Calculated properties

Formula, Symmetry, Case, Functional, Remark, net spin moment [μB per atom], measured
FeRh₅Pt₄(101) slab, P4/mmm, thickness t = 10.7 Å, r2SCAN, not the ground state; doubtful, 0.6, -
MnCo₃Al₄, P4/mmm, -, SOGGA, -, 0.2, -
CoNiCu₃(110) slab, I4mm, thickness t = 3.5 Å, r²SCAN+rVV10, -, 0.6, -
TiMn₂O₆(101̄0) slab, P3̄1m, thickness t = 4.1 Å, PBEsol+SOC, not the ground state, 0.7, -
La3CrO, Pm-3m, -, HSE06, -, 0.8, -
Co₈Au(001) slab, I4/mmm, thickness t = 5.3 Å, PBEsol, -, 1.6, -
Sr₂Mn₃As₂O₂(100) slab, I4/mmm, thickness t = 5.8 Å, vdW-DF, -, 1.0, -
CrRhAs(101̄0) slab, P6̄2m, thickness t = 5.5 Å, r2SCAN, not the ground state, 1.3, -
Co₃PdNi₂(112̄0) slab, P3m1, thickness t = 5.1 Å, SOGGA, -, 1.2, -
NdOBr, P4/nmm, -, mBEEF, -, 1.0, -
MnFe₄Al₃(110) slab, P4/mmm, thickness t = 4.0 Å, HSE06, -, 1.9, -
Heusler MnCo₂Ge, -, -, r2SCAN, -, 1.3, saturation moment per atom = 1.28 μB
MnFeSi2, P21, "(100) surface, 4.4 Å film", r2SCAN, -, 1.2, -
UFe2Si2, I4/mmm, "(100) surface, 3.9 Å film", r2SCAN, doubtful, 0.2, -
MnFe4Ge3, Im-3m, -, PBEsol, -, 0.4, -
Co₄PtNi(112̄0) slab, P6/mmm, thickness t = 6.0 Å, HSE06, "doubtful: the cells may be in different spin or electronic states, so their differences needn't come from the stated change", 1.6, -
GdPd₂Si₂, Fmmm, -, r2SCAN, -, 1.4, -
Mg₂OsRuO₈, P2, -, SOGGA, -, 0.1, -
AgNiO₂(001) slab, C2/c, thickness t = 9.9 Å, PBEsol, -, 0.2, -
K₂TiF₅(100) slab, Immm, thickness t = 4.0 Å, r2SCAN, -, 0.1, -
fluorite NpO₂(110) slab, -, thickness t = 7.5 Å, HISS, -, 1.0, -
SrAgCrTe₃(001) slab, P2₁/m, thickness t = 9.4 Å, r²SCAN+rVV10, -, 0.5, -
ZrWCoSi₂, I4̄m2, -, HSE06, -, 0.5, -
MgCo₃Al₂, -, "film, in (110) orientation,, film thickness ~8 Å", PBEsol, -, 0.3, -